First-principles data

Crystal & Case & Functional & Remark & Result \\
\hline
bare (0001)-oriented Ru & band of the antisymmetric stretch of H bonded to B and Ru (the higher in wavenumber of 2 such; one mode per cell) at the reacting site after the step BH3 → BH2* + H*, simulation cell of 1.0 nm² & PBEsol & such values missed their lab check in r2SCAN+rVV10; the product may have lower forms & ω_harm 1154 cm-1 \\
amorphous InGaZnO_x (In/Ga/Zn molar ratio 3/1/1) & O atom (bonded to 2 In and 2 Zn; 2.36 Å from the defect) at an O vacancy holding one H (charge -1; as H on metal; the missing O was bonded to 2 In and 2 Zn; nearest metals Zn at 1.7 Å, In at 1.9 Å, Zn at 2.2 Å, In at 2.4 Å and Zn at 3.3 Å) & r2SCAN & such values missed their lab check; a learned potential made the glass; it may ionize in a larger cell; metals trap two of the electrons, and in HSE06 such forms are almost never as stable as charge +1 & C_Q(¹⁷O) 1.54 MHz; quadrupolar asymmetry 0.88 \\